[GGA-PBEsol] Sr2IrGa2 (space group No. 12), neutral strontium-site vacancy (next to 5 Ga and 3 Ir), 30 atoms per supercell: density of states within about 0.4 eV of the Fermi energy = 0.664 states/eV per atom
[r2SCAN+SOC] Sr6In2NF (space group No. 225), substitutional gallium on the indium site, on 1 of 8 sublattice sites: density of states within about 0.4 eV of the Fermi energy = 0.606 states/eV per atom
[r²SCAN] Pb2Sn3HgTe6 (space group No. 2): unit cell dimension a = 4.516 Å, lattice constant b = 8.927 Å, cell parameter along the c axis = 10.18 Å
[PBEsol+SOC] Al, (0001) surface slab, ~14 Å thick: vacuum work function = 4.07 eV
[r2SCAN+rVV10] Ni2Ge3O8 (space group No. 12): calculated band gap = 2.16 eV
[PBEsol+DMFT] GdCoC2 (space group No. 9): highest long-lived on-site d-electron moment in the paramagnetic (PM) phase = 0.110 Bohr magnetons, max. instantaneous d moment = 1.414 Bohr magnetons, effective mass enhancement = 1.206
[r2SCAN+SOC] TaCuGe2 (space group No. 129), neutral germanium-site vacancy (next to 4 Cu and 4 Ta), 32 atoms per supercell: density of states within about 0.4 eV of the Fermi energy = 0.264 states/eV per atom
[GGA-PBEsol] Ti5Ge3 (space group No. 193), substitutional aluminum on the germanium site, on 1 of 12 sublattice sites: density of states within about 0.4 eV of the Fermi energy = 0.735 states/eV per atom
[MACE-MPA-0 (machine-learned potential)] SrPbHf2O6 (space group No. 44), neutral oxygen-site vacancy (site 1 of 3), 30-atom cell, chemical potentials of the pure elements: formation energy E_f = 6.28 eV
[r²SCAN] Pt2SnBi (space group P-6m2), (11-20) surface, 8.5 Å film: average nearest-neighbour interatomic distance = 2.697 Å, film thickness measured between the outermost atomic centers = 6.801 Å, min. internuclear distance = 2.643 Å
[PET-OMAD-S (machine-learned potential)] ordered Ca3Si0.5Ge0.5N3 (space group No. 146): bulk modulus = 95 GPa
[r2SCAN+rVV10] TlCuMnSe2 (space group No. 119), neutral copper-site vacancy, 25 atoms per supercell (remark: not the ground state): calculated largest eigenvalue gap in the neighborhood of the Fermi level = 0.593 eV, calculated E_LUMO − E_HOMO = 0.000 eV
[vdW-DF2] Li2CoSnS4 (space group No. 7), substitutional antimony on the cobalt site, on 1 of 4 sublattice sites: total magnetic moment per cell = 8 Bohr magnetons, maximum site-projected spin moment = 2.218 Bohr magnetons
[HSE] TiPdGe (space group No. 187): density of states within about 0.2 eV of the Fermi energy = 0.251 states/eV per atom, average band velocity magnitude at E_F = 6.236 10⁵ m/s
[DD-r2SCANH] TiGeO4 (space group No. 8): calculated largest eigenvalue gap in the neighborhood of the Fermi level = 5.027 eV, calculated E_LUMO − E_HOMO = 5.027 eV
[BEEF-vdW] Sr2MgAu3Al4 (space group P-4m2), neutral Au vacancy (4-fold site), 30-atom cell: density of states within about 0.4 eV of the Fermi energy = 0.508 states/eV per atom